| compound | space group | case | method | remark | CBM effective mass [m0] |
|---|---|---|---|---|---|
| MgZnO2 | P-4m2 | -2.4% biaxial strain in the (110) plane | PBE | - | 0.27 |
| GeS (germanium monosulfide) | - | two-dimensional (2D) nanosheet, uniaxial strain of +0.8% in the sheet plane, transverse to the shortest primitive vector | PBEsol | - | 0.18 |
| InGa3Al2P2As4 | P1 | -2% uniaxial strain along [100] | PBEsol | - | 0.09 |
| Cd3Zn5S8 | P3m1 | - | PBEsol | - | 0.16 |
| Cd$_{5}$HgS$_{5}$Se | P3m1 | at 0.5 gigapascals | PBE | - | 0.08 |
| WMo$_{3}$S$_{7}$Se | P3m1 | under biaxial strain of +2% in the (0001) plane, other dimensions fixed | PBEsol | doubtful: the gap is so narrow that the bands may be inverted | 0.62 |
| Li$_{2}$TaPO$_{6}$ | R$\bar{3}$ | - | PBE | - | 1.16 |
| PbHgS$_{2}$ | R3m | - | PBE | - | 0.24 |
| ZrSSe | - | two-dimensional (2D) nanosheet, biaxial strain ε$_{∥}$ = +2% | GFN1-xTB (tight binding) | - | 1.21 |
| Sb2SSeTe | R3m | +1.5% biaxial strain in the (0001) plane, other dimensions held | LDA | - | 0.32 |
| Sn$_{2}$HfGeSi$_{2}$N$_{8}$ | Pm | - | PBEsol | - | 0.32 |
| In$_{2}$GaAlP$_{4}$ | R3m | [11$\bar{2}$0] axis strained by +2.4%, remaining dimensions unchanged | vdW-DF2 | - | 0.09 |
| RbNaH$_{2}$ | P4/mmm | - | r2SCAN | - | 0.50 |
| In5Al2N7 | C2 | -1.6% biaxial strain in the (001) plane | PBEsol | - | 0.09 |
| CuBiSbCl | R3m | at 1 gigapascals | PBE+D3(BJ) | - | 0.26 |
| PbCdSe$_{2}$ | P3m1 | - | PBEsol | - | 0.34 |
| Ga$_{3}$AlN$_{4}$ | P3m1 | (0001)-plane biaxial strain: +0.5% | LDA | - | 0.22 |
| Pb$_{2}$ZrTiO$_{6}$ (PZT 50/50) | I4mm | (001)-plane biaxial strain: -1.6% | LDA | doubtful | 0.79 |
| H$_{2}$Hg$_{2}$SiO$_{5}$ | Imm2 | - | r2SCAN | - | 0.36 |
| defect chalcopyrite zinc thiogallate | - | under biaxial strain of +2% in the (001) plane, other dimensions fixed | AM05 | - | 0.22 |
| AlInGa2O6 | P-3m1 | - | PBEsol | - | 0.24 |
| TaNbO$_{5}$ | Pm | [001] axis strained by +2%, remaining dimensions unchanged | LDA | doubtful | 0.71 |
| SnSi$_{3}$O$_{8}$ | P3 | at 1.5 gigapascals | WC | - | 0.85 |
| MnTiO$_{3}$ (manganese titanate) | R3c | at 8 gigapascals | r2SCAN | doubtful | 2.13 |